Calculated properties

| Crystal | Symmetry | System | Method | Remark | Result |
|---|---|---|---|---|---|
| Mg₆TeS₄Se | Cm | - | DFT-PBEsol | - | m_h* (harmonic average over directions) 0.751 m0; Hill shear modulus 15.72 GPa; E_Hill 42.79 GPa; ν_H 0.361; longitudinal wave velocity of the polycrystalline aggregate 5.178 km/s |
| calcium zinc oxide (Ca₂Zn₃O₅) | R3m | - | rVV10 | - | m_h* (harmonic average over directions) 0.962 m0 |
| Ba3AsCl3 | Pm-3m | - | DFT-PBEsol | - | m_h* (harmonic average over directions) 0.305 m0; Hill shear modulus 17.07 GPa; E_Hill 43.17 GPa; elastic stiffness c11 74.36 GPa; elastic stiffness c12 8.64 GPa |
| MgAg₂SiSSe₃ | Cm | - | HLE17 | doubtful | m_h* (harmonic average over directions) 0.983 m0 |
| SrSbBiO₆ | P312 | - | DFT-r2SCAN | - | m_h* (harmonic average over directions) 3.966 m0 |
| CsRbThSnS₄ | P2/m | - | DFT-PBEsol | doubtful | m_h* (harmonic average over directions) 0.541 m0 |
| cesium silver chloride (Cs₂AgCl) | P4/mmm | - | MGGAC | - | m_h* (harmonic average over directions) 0.340 m0 |
| lead aluminum tantalum oxide (Pb₂AlTaO₆) | Pmm2 | - | MS-PBEl | - | m_h* (harmonic average over directions) 0.476 m0 |
| GaAsSe₄ | P4̄2c | - | rVV10 | - | m_h* (harmonic average over directions) 0.578 m0; Hill shear modulus 6.00 GPa; E_Hill 16.19 GPa; elastic stiffness c11 46.78 GPa; elastic stiffness c12 1.19 GPa |
| ordered CuIn₀.₅Al₀.₅O₂ | P2/m | - | mBJ | doubtful | m_h* (harmonic average over directions) 1.404 m0 |
| SrPb3Te4 | Cmmm | - | DFT-PBEsol | doubtful | m_h* (harmonic average over directions) 0.129 m0 |
| SrMg4S3O2 | Cm | - | DFT-r2SCAN | doubtful | m_h* (harmonic average over directions) 0.796 m0 |
| Ti3SO5 | P31m | - | rVV10 | doubtful | m_h* (harmonic average over directions) 2.590 m0 |
| ordered Ga₀.₈Al₀.₂P | Imm2 | - | DFT (LDA) | - | m_h* (harmonic average over directions) 0.227 m0 |
| Mg2CdZn2Se5 | Imm2 | - | DFT-PBEsol | - | m_h* (harmonic average over directions) 0.352 m0; Hill shear modulus 18.87 GPa; E_Hill 50.76 GPa; ν_H 0.345; longitudinal wave velocity of the polycrystalline aggregate 4.177 km/s |
| barium zirconium palladium oxide (Ba₂ZrPdO₆) | Fm3̄m | - | mBEEF | - | m_h* (harmonic average over directions) 2.889 m0 |
| Ga₂AlNP₂ | Imm2 | - | DFT-PBEsol | - | m_h* (harmonic average over directions) 0.212 m0; Hill shear modulus 60.02 GPa; E_Hill 151.8 GPa; ν_H 0.264; Vickers hardness predicted by an empirical model 9.063 GPa |
| Zn₂SiS₄ | Fd3̄m | - | DFT-r2SCAN | - | m_h* (harmonic average over directions) 0.530 m0; highest phonon frequency at q = 0 for the cell used in the calculation 435.0 cm⁻¹ |
| rock-salt SrO | Fm-3m | at 16 GPa | DFT-PBEsol | doubtful | m_h* (harmonic average over directions) 0.898 m0 |
| NaLa2FeO6 | R-3 | - | DFT-PBEsol | doubtful | m_h* (harmonic average over directions) 5.074 m0 |
| BiSbO₄ | I4₁/a | - | DFT-PBEsol | - | m_h* (harmonic average over directions) 1.477 m0 |
| cesium silver bromide (Cs₃Ag₂Br) | P4/mmm | - | TASK | - | m_h* (harmonic average over directions) 0.387 m0 |
| Ca₂TeF₂ | I4/mmm | - | HLE17 | - | m_h* (harmonic average over directions) 0.617 m0 |
| rubidium magnesium antimonide (RbMg₄Sb₃) | P4/mmm | - | DFT-r2SCAN | - | m_h* (harmonic average over directions) 0.563 m0 |
| Zn₃Se₂Te | P3m1 | - | DFT-PBEsol | - | m_h* (harmonic average over directions) 0.233 m0; Hill shear modulus 26.14 GPa; E_Hill 68.26 GPa; elastic stiffness c11 95.23 GPa; elastic stiffness c12 43.52 GPa |
| lithium beryllium phosphide (LiBeP) | P4/nmm | uniaxially strained by -0.75% along [001] | DFT (LDA) | - | m_h* (harmonic average over directions) 0.354 m0 |
| Na4Be4As3P | Imm2 | - | DFT-r2SCAN | - | m_h* (harmonic average over directions) 0.355 m0; highest phonon frequency at q = 0 for the cell used in the calculation 632.9 cm⁻¹; energy relative to the composition-weighted average of NaBeP and NaBeAs in their P63/mmc forms 3.215 meV atom⁻¹ |
| Bi4S4ICl3 | P3m1 | - | HSE06+D3(BJ) | doubtful | m_h* (harmonic average over directions) 0.903 m0 |
| Ca-Zr-Rh-Al compound CaZrRhAl | F4̄3m | - | DFT-r2SCAN | - | m_h* (harmonic average over directions) 0.588 m0 |
| LaYO₂Te | I4mm | - | DFT-PBEsol | - | m_h* (harmonic average over directions) 0.457 m0; Hill shear modulus 35.98 GPa; E_Hill 93.77 GPa; elastic stiffness c11 172.3 GPa; elastic stiffness c12 43.56 GPa |
| CsVOBrCl₃ | P1 | - | r2SCAN+D3(BJ)-ATM | doubtful | m_h* (harmonic average over directions) 3.021 m0 |
| rubidium lithium cadmium oxide (RbLiCdO₂) | P3m1 | - | r2SCAN+D4 | - | m_h* (harmonic average over directions) 1.054 m0 |